First-principles data

Zr2CS MAX phase, (11-20) facet, 6.8 Å thick; DFT-r2SCAN; near-Fermi-level density of states (DOS, window half-width ≈ 0.2 eV): 0.500 states/eV per atom